Computed values

formula	space group	case	functional	remark	result
amorphous InGaZnO4 (cooled at 3 K/ps)	-	O atom (bonded to 1 In, 2 Ga and 1 Zn; 3.24 Å from the defect) at interstitial H (charge -1; as H on metal; nearest metals Zn at 1.7 Å, Zn at 1.9 Å, In at 2.2 Å, Ga at 2.7 Å and Ga at 3.1 Å)	HSE06 on r2SCAN geometries	such values missed their lab check; a learned potential made the glass; usually not the lowest form at this charge; includes a lasting rearrangement of the glass	C_Q (e²qQ/h) of ¹⁷O 2.81 MHz
PtAl2	Fm-3m	interstitial Al, in an open site, not as a dumbbell, lowest such form found	r2SCAN	-	Ω$_{rel}$ (supercell size: 96 sites) 6.5 Å^3; Bader charge of the Al interstitial 1.71 e
germanium	-	$\mathrm{V_{Ge}}$–$\mathrm{F_{i}}$ center, spin state with total moment 1 μB for defect charge 0 and 2 μB for defect charge -1	r2SCAN	the spin is unsure; depends on the cell's size; such values missed their lab check	E$_{rel}$ (q = 0, from the q = -1 geometry) 0.04 eV; Huang–Rhys S of the final charge state 0 after a vertical transition at the geometry of charge state -1 4.3; effective harmonic phonon energy of the q = 0 potential energy curve in the 0/-1 configuration coordinate diagram 9 meV; E$_{rel}$ (q = -1, from the q = 0 geometry) 0.05 eV; Huang–Rhys S of the final charge state -1 after a vertical transition at the geometry of charge state 0 5.3; effective harmonic phonon energy of the q = -1 potential energy curve in the 0/-1 configuration coordinate diagram 10 meV
amorphous AlF$_3$ (a-AlF$_3$)	-	reaction Al* + 3 F* + 3 HCl(g) → Al vacancy + AlCl3(g) + 3 HF(g) at a top Al atom (originally bonded to 5 F), 1.39 nm² surface cell	RPBE//r2SCAN+rVV10	r2SCAN+rVV10 missed its lab check on which materials etch; one site of one small amorphous model	energy of the overall reaction per atom removed 3.05 eV
oxygen vacancy complexed with 2 H in the vicinity of the interface of amorphous Al$_2$O$_3$ with bixbyite-type In$_2$O$_3$(001)	-	at a depth of 5.2 Å in amorphous Al$_2$O$_3$ from interface 1	HISS	one site in one model; the passivant doesn't stay bonded at the defect; includes a wider rearrangement of the stack; the same calculation in HSE06 missed its lab check	+4/+2 thermodynamic transition level with respect to the VBM of bixbyite In$_2$O$_3$ 2.95 eV
α-cristobalite SiO$_2$(101) at a single-silanol coverage of 4.9 groups/nm²	-	etch step (*O)3Si(CF3) + HCl(g) → (*O)3SiCl + CHF3(g) (HCl replacing CF3), 1.63 nm² surface cell	HSE06-D3(BJ)//r2SCAN+rVV10 with a CCSD(T) cluster correction	not checked against measurements	pre-reaction adsorption energy (negative = favorable) -0.28 eV; reaction energy from separated reactants to separated products -1.37 eV; E(adsorbed products) − E(separated reactants) -1.69 eV; desorption energy E$_{des}$ of the volatile product 0.31 eV
β-trisilicon tetranitride	-	$\mathrm{Ti_{i}}$ center, charge +2, spin 1, about S6 symmetry, nucleus: Si with 4 N at 1.70 to 1.77 Å, 2.84 Å from the atom with the most spin, mean of 6 alike	DD-PBE0 on HSE06 geometries	-	site spin magnetisation (Voronoi-cell integration) 0.012 electrons
gaseous Ga2(OSiMe3)2Cl4 in the saturated vapor over solid Ga2(OSiMe3)2Cl4	-	molecular crystal, space group P21/c, 2 formula units per primitive cell, hypothetical packing copied from the Al analogue	PBE0-D4//rev-vdW-DF2	the same calculation in rev-vdW-DF2 missed its lab check on differences between like compounds; melting and decomposition are ignored; this method overstates metal-organics' vapor pressures, on average over tenfold	mol. frac. at temp. where VP is 1 Torr 1
monoclinic hafnium dioxide	P2$_1$/c, #14	$\mathrm{Lu_{Hf}}$ center, energetically preferred configuration in each charge state	HSE06	not checked against measurements	E$_f$(strained) − E$_f$(unstrained) for q = -1 at E$_F$ = E$_{VBM}$, hydrostatic ΔV/V$_0$ = -1.5% 111 meV; E$_f$(strained) − E$_f$(unstrained) for q = -1 at E$_F$ = E$_{VBM}$, hydrostatic ΔV/V$_0$ = +1.5% -101 meV; formation energy at -2% (001) biaxial strain relative to the unstrained crystal, charge state -1, Fermi level at the valence band maximum 283 meV; formation energy at +2% (001) biaxial strain relative to the unstrained crystal, charge state -1, Fermi level at the valence band maximum -230 meV; change in defect formation energy at -1% strain under uniaxial stress along [100], charge state -1, Fermi level at the VBM 68 meV; change in defect formation energy at +1% strain under uniaxial stress along [100], charge state -1, Fermi level at the VBM -69 meV
aqueous cleavage of the Ge-Ge bond of GeH2(GeH3)-GeH3 (a cluster model of germanium) by HO2⁻ (keeping its O-O bond)	-	plus 3 explicit H2O, etchant conc. 1 M, proceeding associatively on a path other than the lowest found	ωB97M-V/SMD//B3LYP-D4	this method missed its lab check; rough, as a constrained structure stands in for a saddle; ωB97M-V's barriers for Ge and SiGe are far above those from measured etch rates	activation free energy at 25 °C (largest rise from the reactants or any earlier minimum) 105.6 kJ mol⁻¹
Si(111), with one H on each top Si atom	-	etch step (*Si)2SiCl2 + HCl(g) → (*Si)SiCl3 + *SiH (HCl breaking the Si-Si back bond; once the site has reacted with 1 HCl), 1.15 nm² cell	r2SCAN+rVV10	-	zero-point vibrational energy correction to the barrier from the adsorbed state -0.07 eV; zero-point vibrational energy correction to the TS energy, with separated reactants as the zero of energy -0.03 eV; ZPE correction to the adsorption energy before reaction 0.04 eV; reaction ZPE change, ΔZPE_rxn (product minus separated reactants) 0.07 eV
pristine Cu(111)	-	reaction [C5H9O2]* + HfCp(NMe2)3 → NMe2* + [C5H9O2]Hf(C5H5)(NMe2)2* (HfCp(NMe2)3 = (cyclopentadienyl)tris(dimethylamido)hafnium) at a full inhibitor layer of pivalic acid (bound by tBuCOOH → C5H9O2* + ½ H2; 3.4 per nm²), 1.48 nm² supercell	r2SCAN+rVV10	a surface atom is drawn up, over an unknown barrier; an unconfirmed saddle	q$_B$(reacting Cu, TS) from Bader charge analysis 0.40 e; q$_B$(reacting O, TS) from Bader charge analysis -1.29 e; q$_B$(reacting Hf, TS) from Bader charge analysis 2.44 e; q$_B$(reacting N, TS) from Bader charge analysis -1.22 e
w-Al$_{0.67}$Sc$_{0.33}$N(0001) capacitor with SrO-terminated SrNbO$_3$(001) electrodes under short-circuit boundary conditions	-	8 cation planes thick, ordered alloy with zigzag chains of the rarer cation, cubic perovskite SrNbO3 strained to fit the film, abrupt single-domain model	LDA on r2SCAN+rVV10 geometries	not checked against measurements; an electrode reconstructed; carriers spilled into the film in r2SCAN+rVV10, so barriers and fields reflect a pinned band edge, not the interface	E$_⊥$ in the film (normal to the film plane, negative if opposing P) -12.4 MV/cm
gaseous PtF4	-	-	PBE0-D3(BJ)	spin-orbit coupling is treated only roughly	shortest Pt-F bond length (center to ligand) 1.811 Å; upper end of the range of central Pt to ligand F distances 1.865 Å; IAO net atomic charge on the central platinum atom 1.81 e; QTAIM atomic charge q(Pt) at the central atom 1.94 e
Al3Sc	Pm-3m	Rh on Al's site	PBEsol on r2SCAN geometries	not checked against measurements	dissolution energy of Rh with elemental bulk Rh and Al as reference states -1.20 eV
titanium disilicide	Fddd, #70	suspended (001)-oriented film, 1.7 nm in thickness,, a < b < c setting, 8 atomic planes, ordered F adatoms on the top face, coverage 5.1 nm⁻²	RPBE on rescaled r2SCAN geometries	this method missed its lab check on elements' work functions	average work function of the top and bottom surfaces 4.57 eV
gas-phase reaction SiH3(NiPr2) + NH3 → SiH2(NH2)(NiPr2) + H2	-	-	ωB97M(2)//PBE0-D3(BJ)	-	ΔH_298K for the reaction -51.8 kJ mol⁻¹
subsurface C interstitial in Ir(100)	-	energetically most favourable site 2.15–4.3 Å into the slab, at 1.7 C atoms per square nanometre	rev-vdW-DF2	the real surface reconstructs, unlike this one	C height above the topmost atoms of the clean surface -3.69 Å; distance from the carbon atom to its nearest iridium neighbor 2.04 Å; C Bader charge -0.57 e
amorphous In-Ga-Zn-O (In:Ga:Zn = 2:1:1)	-	In atom (bonded to 5 O; 2.83 Å from the defect) at interstitial H (charge +1; as a hydroxyl; nearest metals Zn at 2.2 Å, Ga at 2.4 Å, Zn at 2.4 Å, In at 2.6 Å and In at 2.8 Å)	HSE06 on r2SCAN geometries	such values missed their lab check, which had only other elements; a learned potential made the glass	C_Q(¹¹⁵In) -185 MHz
pristine Ru(0001)	-	reaction HfCl4 → HfCl3* + Cl* at a full inhibitor layer of benzaldehyde (bound by benzaldehyde → C7H5O* + ½ H2; 2.5 per nm²), less one molecule per cell,, 1.57 nm² supercell	r2SCAN+rVV10	an unconfirmed saddle; the inhibitors move aside, over an unknown barrier	length of the reacting Hf–Cl bond in the transition-state structure 3.02 Å; length of the reacting Hf–Ru bond in the transition-state structure 2.80 Å; length of the reacting Cl–Ru bond in the transition-state structure 3.56 Å
single C adatom on uncoated AlN(10-10)	-	-	transition-state theory on HSE06//r2SCAN+rVV10 with r2SCAN+rVV10's prefactor	the same calculation in r2SCAN+rVV10 missed its lab check on barriers	hopping rate per path in the second easiest direction at 25 °C 1.5e-33 s⁻¹; hopping rate per path in the second easiest direction at 100 °C 2.5e-24 s⁻¹; hopping rate per path in the second easiest direction at 250 °C 8.4e-14 s⁻¹; hopping rate per path in the second easiest direction at 400 °C 5.8e-08 s⁻¹
clean Si(001)-(2×1)	-	reaction C2H2(g) → C2H2* (addition to dangling bonds; one C atom bonds to each site) at neighbouring atoms of two dimers in one row (bare Ge and bare Ge), 2.36 nm² surface cell	RPBE//r2SCAN+rVV10	not checked against measurements	adsorption energy prior to reaction, negative for binding -0.05 eV
carbon-bridged OSG (SiCOH) with bridging CH$_2$:O = 1:3 (model Si$_{32}$C$_{16}$O$_{48}$H$_{32}$)	-	reaction Si-C + HF → Si-F + H-C of one molecule with one Si-C bond, before the molecule arrives at one representative 1.86 Å Si–C bond, attacked Si coordinated by 2 O and 2 C, leaving C by 2 H and 2 Si at 108°, 110° and 118° to that bond	r2SCAN+rVV10	the glass is a bond-switching model	Bader charge on Si at the site of attack 3.04 e; Bader charge on the leaving C atom -1.41 e
Sc$_5$Rh$_2$In$_4$	Pbam, #55	structure optimized with r2SCAN, axes chosen so that b > a > c	LAK	-	ballistic conductance per unit area across the (111) plane 0.414 ×10¹⁵ S/m²